Simulation summary

L12 Ni₃Ge, In_Ge, 1 in every 8 substituted by r2SCAN -> lattice constant a 3.554 Å, mean distance from the doped site to its 12 nearest neighbours 2.579 Å, change in volume per atom 1.791 %
NbRh₂Pd [P4/mmm, no. 123], Au_Pd, 1 in every 8 substituted by optPBE-vdW -> substitution energy 0.42 eV